hexagonal MoSiC2 (P6_3mc); PET-MAD-S 1.6 (machine-learned potential); bulk modulus: 213 GPa
cubic Ba3Sr (Fm-3m); DFT (PBE); bulk modulus: 9 GPa
monoclinic Zn3SeTe2 (Cm); DFT (PBEsol); bulk modulus: 54 GPa
hexagonal Y3Ni2PdAl3 (P-6); MACE-MPA-0 (machine-learned potential); bulk modulus: 79 GPa
Eu3Zn6AsP5 (P31m); MACE-MPA-0 (machine-learned potential); bulk modulus: 65 GPa
WMoSi4 (Cmmm); PET-MAD-S 1.6 (machine-learned potential); bulk modulus: 197 GPa
orthorhombic PdNiAg2 (Pmmm); DFT (PBE); bulk modulus: 126 GPa
cubic MgZnGa4O8 (F-43m); GFN1-xTB (tight binding); bulk modulus: 96 GPa
orthorhombic SnGe2Si5 (Amm2); GFN1-xTB (tight binding); bulk modulus: 78 GPa
monoclinic Al3P2As (Cm); GFN1-xTB (tight binding); bulk modulus: 69 GPa
Na2LiTlTe3 (P4/mmm); DFT (PBEsol); bulk modulus: 28 GPa
hexagonal ZrWC2 (P-6m2); DFT (PBEsol); bulk modulus: 309 GPa
monoclinic Au3AgCu2Sn2 (Pm); PET-OMAD-S (machine-learned potential); bulk modulus: 102 GPa
Al3In3P5As (P1); PET-OMAD-S (machine-learned potential); bulk modulus: 71 GPa
TiGe2O6 (C2); rigid-ion Morse (force field); bulk modulus: 5 GPa
SrCaH4 (Pmc21); DFT (PBEsol); bulk modulus: 45 GPa